Compound  Theory  CBO (top layer − the bottom layer) [eV]
Mo0.5W0.5Se2 on WSSe  r2SCAN+rVV10 with HSE06 band edges  -0.339